PdTl2 (I4/mcm) by phonons alone in r2SCAN, at 300 K → mean free path of electrons at 300 K in r2SCAN 6.0 nm
YMgCd2 (Fm-3m) by phonons alone in r2SCAN, at 300 K → mean free path of electrons at 300 K in r2SCAN 14.0 nm